{"compound": "hydroxylated monoclinic ZrO2(-111) surface (4.5 bridging OH/nm²)", "system": "reacted HfCp(NMe2)3 (turned into C11H24HfN3 (with H from the slab, on O)), coverage = 0.75/nm2", "method": "r2SCAN on r2SCAN+rVV10 geometries", "remark": "other products may be lower", "adsorbate-induced vacuum level shift relative to the adsorbate-free surface [eV]": -0.43}
{"compound": "bare AlN(10-10)", "system": "intact adsorbed TiCl4, coverage 1.08 per nm²", "method": "r2SCAN on r2SCAN+rVV10 geometries", "remark": "partly dissociated, with a bond stretched by over 18%", "adsorbate-induced vacuum level shift relative to the adsorbate-free surface [eV]": 0.62}
{"compound": "Si3N4 (amorphous, 4.3 NH2 + 4.3 NH per nm²)", "system": "intact adsorbed HNMe2, coverage = 0.86/nm2", "method": "r2SCAN on r2SCAN+rVV10 geometries", "remark": "one small patch, and a learned potential made the glass; the surface is metastable, as it has a lower form", "adsorbate-induced vacuum level shift relative to the adsorbate-free surface [eV]": -0.31}
{"compound": "Al2O3 (amorphous, bare surface)", "system": "adsorbed atomic O, coverage = 0.90/nm2", "method": "r2SCAN on r2SCAN+rVV10 geometries", "remark": "one small patch, and a learned potential made the glass", "adsorbate-induced vacuum level shift relative to the adsorbate-free surface [eV]": 0.33}
{"compound": "amorphous SiO2 bearing 4.1 silicon-bound CH3 groups per square nanometer", "system": "reacted SiCl4 (split into Cl3Si (on O) and Cl (on Si)), coverage = 0.69/nm2", "method": "r2SCAN on r2SCAN+rVV10 geometries", "remark": "one small patch, and a learned potential made the glass; other products may be lower", "adsorbate-induced vacuum level shift relative to the adsorbate-free surface [eV]": 0.18}
{"compound": "hydroxyl-terminated wurtzite ZnO(0001) with bridging OH at a surface density of 5.6 nm⁻²", "system": "reacted InMe3 (split into C2H6In (on O) and CH3 (on Zn)), coverage = 0.92/nm2", "method": "r2SCAN on r2SCAN+rVV10 geometries", "remark": "the slab has an unscreened polarization field; other products may be lower", "adsorbate-induced vacuum level shift relative to the adsorbate-free surface [eV]": 1.37}
{"compound": "bare monoclinic HfO2(-111)", "system": "reacted EtSH (split into C2H5S (on Hf) and H (on O)), coverage 0.76 per nm²", "method": "r2SCAN on r2SCAN+rVV10 geometries", "remark": "other products may be lower", "adsorbate-induced vacuum level shift relative to the adsorbate-free surface [eV]": -0.32}
{"compound": "clean Y2O3(111) (bixbyite, space group Ia-3)", "system": "reacted acetic acid (split into C2H3O2 (on Y) and H (on O)), coverage = 0.52/nm2", "method": "r2SCAN on r2SCAN+rVV10 geometries", "remark": "other products may be lower", "adsorbate-induced vacuum level shift relative to the adsorbate-free surface [eV]": -0.27}